When silver hafnium fluoride (Ag6HfF12) (R-3) is calculated with HSE, the sizes of the largest moments within atomic spheres (Ag) is 0.22 μB.
When rubidium cerium uranium telluride (Rb4CeU3Te8) (R-3m) is calculated with r²SCAN+rVV10, the mean electron mass is 0.61 m_e.